With PBEsol, we obtain for Mo diffusion along the Σ9 (114)[11̄0] STGB in bcc W (remark: the same calculation in r2SCAN missed its lab check) an energy of Mo in the substitutional position above its ground-state configuration there of 0.00 eV, an excess energy of the Mo_W–V_W defect complex over the most favorable Mo state there of 2.08 eV and a relative energy of the Mo interstitial or interstitialcy, referenced to the most stable Mo state there of 1.77 eV.
With RPBE, we obtain for Mo migration along the hcp Ru (112̄3)[11̄00] symmetric tilt GB (remark: the same calculation in r2SCAN missed its lab check) an energy of Mo in the substitutional position above its ground-state configuration there of 0.00 eV, an excess energy of the Mo_Ru–V_Ru defect complex over the most favorable Mo state there of 1.55 eV and a relative energy of the Mo interstitial or interstitialcy, referenced to the most stable Mo state there of 1.55 eV.